Computed values

Calculations on the point defect Sn$_{Ti}$ in tetragonal CuTi$_{2}$Te$_{4}$ (I4$_{1}$/amd) (substituted fraction x = 1/8) with PBEsol+DMFT yield a largest lasting moment of a d shell in the paramagnet of 0.372 μB and a largest instantaneous moment of a d shell of 1.600 μB.
Calculations on tetragonal Y$_{2}$Ir$_{4}$CoSi$_{3}$ (P-4m2) with PBEsol+DMFT yield a largest lasting moment of a d shell in the paramagnet of 0.727 μB and a largest instantaneous moment of a d shell of 1.617 μB.
Calculations on tetragonal CrRh$_{2}$Sb (I4/mmm) with PBEsol+DMFT yield a largest lasting moment of a d shell in the paramagnet of 3.775 μB and a largest instantaneous moment of a d shell of 3.956 μB.
Calculations on tetragonal ScNi$_{2}$P$_{2}$ (100) (I4/mmm) (3.7 Å thick) with PBEsol+DMFT yield a largest lasting moment of a d shell in the paramagnet of 0.066 μB, a largest instantaneous moment of a d shell of 0.962 μB and a mass enhancement of the quasiparticles of 1.148.